Simulation summary

Crystal & Case & Theory & Remark & Result \\
\hline
amorphous In-Ga-Zn oxide (In:Ga:Zn = 3:1:2) & In atom (bonded to 6 O; 3.02 Å from the defect) at interstitial H (charge -1; as a hydroxyl; nearest metals Zn at 2.3 Å, Ga at 2.4 Å, Zn at 2.7 Å, In at 2.8 Å and Ga at 2.8 Å) & DFT-r2SCAN & such values missed their lab check, which had only other elements; a learned potential made the glass; it may ionize in a larger cell; metals trap two of the electrons, and in HSE06 such forms are almost never as stable as charge +1; includes a lasting rearrangement of the glass & quadrupole coupling C_Q of ¹¹⁵In -265 MHz; field-gradient asymmetry η 0.44 \\
amorphous ternary oxide containing indium and gallium in a mole ratio of 3 to 1 & In atom (bonded to 6 O; to 5 O without the defect; 2.49 Å from the defect) at interstitial H (charge +1; as a hydroxyl; nearest metals In at 2.5 Å, In at 2.7 Å, In at 2.7 Å, In at 2.9 Å and In at 3.0 Å) & LAK on r2SCAN geometries & such values missed their lab check, which had only other elements; a learned potential made the glass; includes a lasting rearrangement of the glass & quadrupole coupling C_Q of ¹¹⁵In 175 MHz \\
a-InGaZnO$_{4}$ at a low density of 5.53 g/cm³ & In atom (with a share of the trapped electrons; neighbours O at 2.08, 2.27 and 2.52 Å; nearest metal Ga at 2.68 Å; 3.38 Å from the defect) at an O vacancy holding one H (charge -1; as H on metal; the missing O was bonded to 2 In, 1 Ga and 1 Zn; nearest metals Zn at 1.9 Å, Ga at 2.0 Å, In at 2.6 Å, In at 2.8 Å and Ga at 3.2 Å) & HSE06 on r2SCAN geometries & such values missed their lab check, which had only other elements; a learned potential made the glass; metals trap two of the electrons, and in HSE06 such forms are almost never as stable as charge +1 & quadrupole coupling C_Q of ¹¹⁵In -560 MHz; field-gradient asymmetry η 0.30 \\
amorphous mixed oxide of indium, gallium and zinc in the atomic proportions 2:1:1 & In atom (bonded to 5 O; 3.99 Å from the defect) at an O vacancy holding one H (charge -1; as H on metal; the missing O was bonded to 3 In and 1 Zn; nearest metals In at 2.0 Å, In at 2.1 Å, Zn at 2.3 Å, In at 2.5 Å and Zn at 3.3 Å) & LAK on r2SCAN geometries & such values missed their lab check, which had only other elements; a learned potential made the glass; it may ionize in a larger cell; metals trap two of the electrons, and in HSE06 such forms are almost never as stable as charge +1; includes a lasting rearrangement of the glass & quadrupole coupling C_Q of ¹¹⁵In 199 MHz \\
amorphous mixed oxide of indium, gallium and zinc in the atomic proportions 4:2:3 & In atom (bonded to 5 O; to 6 O without the defect; 2.22 Å from the defect) at an O vacancy (charge 0; the missing O was bonded to 3 In; nearest metals In at 1.6 Å, In at 2.0 Å, In at 2.2 Å, Ga at 3.0 Å and Zn at 3.2 Å) & HSE06 on r2SCAN geometries & such values missed their lab check, which had only other elements; a learned potential made the glass & quadrupole coupling C_Q of ¹¹⁵In -311 MHz \\
amorphous ternary oxide containing indium and gallium in a mole ratio of 1 to 1 & In atom (bonded to 6 O; 2.66 Å from the defect) at interstitial H (charge +1; as a hydroxyl; nearest metals In at 2.7 Å, In at 2.7 Å, Ga at 2.8 Å, In at 2.8 Å and In at 2.9 Å) & HSE06 on r2SCAN geometries & such values missed their lab check, which had only other elements; a learned potential made the glass; includes a lasting rearrangement of the glass & quadrupole coupling C_Q of ¹¹⁵In -234 MHz \\
a-In$_{2}$O$_{3}$ & In atom (bonded to 5 O; 3.24 Å from the defect) at interstitial H (charge +1; as a hydroxyl; nearest metals In at 2.6 Å, In at 2.7 Å, In at 2.8 Å, In at 2.9 Å and In at 3.1 Å) & LAK on r2SCAN geometries & such values missed their lab check, which had only other elements; a learned potential made the glass & quadrupole coupling C_Q of ¹¹⁵In -207 MHz \\
amorphous In-Ga-Zn oxide (In:Ga:Zn = 4:1:1) & In atom (bonded to 6 O at 2.11 to 2.45 Å), defect-free, quenched sample 3 & HSE06 on r2SCAN geometries & such values missed their lab check, which had only other elements; a learned potential made the glass & quadrupole coupling C_Q of ¹¹⁵In 302 MHz \\
amorphous mixed oxide of indium, gallium and zinc in the atomic proportions 2:1:2 & In atom (bonded to 5 O at 2.06 to 2.19 Å), non-defective cell, melt-quench realization 3 & LAK on r2SCAN geometries & such values missed their lab check, which had only other elements; a learned potential made the glass & quadrupole coupling C_Q of ¹¹⁵In 269 MHz \\
amorphous mixed oxide of indium, gallium and zinc in the atomic proportions 5:1:3 & In atom (bonded to 6 O at 2.09 to 2.24 Å), non-defective cell, melt-quench realization 3 & LAK on r2SCAN geometries & such values missed their lab check, which had only other elements; a learned potential made the glass & quadrupole coupling C_Q of ¹¹⁵In 140 MHz \\
amorphous ternary oxide containing indium and gallium in a mole ratio of 2 to 1 & In atom (bonded to 5 O and 1 H; to 6 O without the defect; 1.94 Å from the defect) at an O vacancy holding one H (charge +1; as H on metal; the missing O was bonded to 3 In and 1 Ga; nearest metals In at 2.1 Å, Ga at 2.1 Å, In at 2.4 Å, In at 2.6 Å and In at 3.3 Å) & LAK on r2SCAN geometries & such values missed their lab check, which had only other elements; a learned potential made the glass & quadrupole coupling C_Q of ¹¹⁵In -229 MHz \\
amorphous mixed oxide of indium, gallium and zinc in the atomic proportions 1:1:4 & In atom (bonded to 5 O; 3.79 Å from the defect) at an O vacancy holding one H (charge -1; as H on metal; the missing O was bonded to 2 Ga and 1 Zn; nearest metals Ga at 1.8 Å, Zn at 1.9 Å, Ga at 2.7 Å, Ga at 3.1 Å and Ga at 3.4 Å) & DFT-r2SCAN & such values missed their lab check, which had only other elements; a learned potential made the glass; it may ionize in a larger cell; metals trap two of the electrons, and in HSE06 such forms are almost never as stable as charge +1 & quadrupole coupling C_Q of ¹¹⁵In 213 MHz; field-gradient asymmetry η 0.12 \\
amorphous mixed oxide of indium, gallium and zinc in the atomic proportions 1:3:2 & In atom (bonded to 5 O and 1 H; to 6 O without the defect; 1.95 Å from the defect) at interstitial H (charge -1; as H on metal; nearest metals Zn at 1.9 Å, In at 1.9 Å, Ga at 2.6 Å, In at 2.8 Å and Zn at 2.8 Å) & HSE06 on r2SCAN geometries & such values missed their lab check, which had only other elements; a learned potential made the glass; usually not the lowest form at this charge; includes a lasting rearrangement of the glass & quadrupole coupling C_Q of ¹¹⁵In 171 MHz \\
amorphous ternary oxide containing indium and zinc in a mole ratio of 2 to 1 & In atom (with a share of the trapped electrons; neighbours O at 2.08, 2.09, 2.24 and 2.29 Å; nearest metal Zn at 2.58 Å; 1.68 Å from the defect) at an O vacancy (charge 0; the missing O was bonded to 3 In and 1 Zn; nearest metals In at 1.7 Å, Zn at 1.8 Å, In at 2.2 Å, In at 3.0 Å and In at 3.3 Å) & LAK on r2SCAN geometries & such values missed their lab check, which had only other elements; a learned potential made the glass; it may ionize in a larger cell & quadrupole coupling C_Q of ¹¹⁵In 212 MHz; field-gradient asymmetry η 0.12 \\
amorphous ternary oxide containing indium and zinc in a mole ratio of 1 to 2 & In atom (bonded to 6 O; 3.40 Å from the defect) at interstitial H (charge -1; as a hydroxyl; nearest metals Zn at 2.3 Å, Zn at 2.4 Å, Zn at 2.5 Å, In at 2.8 Å and Zn at 3.0 Å) & LAK on r2SCAN geometries & such values missed their lab check, which had only other elements; a learned potential made the glass; metals trap two of the electrons, and in HSE06 such forms are almost never as stable as charge +1 & quadrupole coupling C_Q of ¹¹⁵In 265 MHz \\
amorphous mixed oxide of indium, gallium and zinc in the atomic proportions 3:1:1 & In atom (bonded to 6 O at 2.13 to 2.26 Å), non-defective cell, melt-quench realization 3 & r2SCAN with semicore states & such values missed their lab check, which had only other elements; a learned potential made the glass & quadrupole coupling C_Q of ¹¹⁵In -192 MHz \\
amorphous mixed oxide of indium, gallium and zinc in the atomic proportions 2:2:1 & In atom (bonded to 6 O; 2.64 Å from the defect) at interstitial H (charge +1; as a hydroxyl; nearest metals In at 2.3 Å, In at 2.6 Å, In at 2.7 Å, In at 2.7 Å and Ga at 3.0 Å) & HSE06 on r2SCAN geometries & such values missed their lab check, which had only other elements; a learned potential made the glass; includes a lasting rearrangement of the glass & quadrupole coupling C_Q of ¹¹⁵In -173 MHz \\
amorphous In-Ga-Zn oxide (In:Ga:Zn = 3:2:1) & In atom (with a share of the trapped electrons; neighbours O at 2.10, 2.16, 2.22 and 2.31 Å; nearest metal In at 2.82 Å; 5.3 Å from the defect) at interstitial H (charge -1; as a hydroxyl; nearest metals In at 2.6 Å, In at 2.7 Å, In at 2.9 Å, In at 2.9 Å and Ga at 3.2 Å) & DFT-r2SCAN & such values missed their lab check, which had only other elements; a learned potential made the glass; it may ionize in a larger cell; metals trap two of the electrons, and in HSE06 such forms are almost never as stable as charge +1 & quadrupole coupling C_Q of ¹¹⁵In 379 MHz; field-gradient asymmetry η 0.61 \\
amorphous ternary oxide containing indium and zinc in a mole ratio of 1 to 3 & In atom (bonded to 6 O at 2.08 to 2.41 Å), non-defective cell, melt-quench realization 4 & HSE06 on r2SCAN geometries & such values missed their lab check, which had only other elements; a learned potential made the glass & quadrupole coupling C_Q of ¹¹⁵In 117 MHz \\
amorphous mixed oxide of indium, gallium and zinc in the atomic proportions 5:1:6 & In atom (bonded to 6 O; 3.88 Å from the defect) at an O vacancy holding one H (charge +1; as H on metal; the missing O was bonded to 1 In and 3 Zn; nearest metals Zn at 1.8 Å, In at 2.1 Å, Zn at 2.4 Å, Zn at 2.4 Å and In at 3.6 Å) & LAK on r2SCAN geometries & such values missed their lab check, which had only other elements; a learned potential made the glass & quadrupole coupling C_Q of ¹¹⁵In -158 MHz \\
amorphous mixed oxide of indium, gallium and zinc in the atomic proportions 10:1:1 & In atom (bonded to 6 O; to 7 O without the defect; 2.63 Å from the defect) at an O vacancy holding one H (charge +1; as H on metal; the missing O was bonded to 4 In; nearest metals In at 2.0 Å, In at 2.3 Å, In at 2.6 Å, In at 2.7 Å and Ga at 3.4 Å) & DFT-r2SCAN & such values missed their lab check, which had only other elements; a learned potential made the glass & quadrupole coupling C_Q of ¹¹⁵In -155 MHz; field-gradient asymmetry η 0.77 \\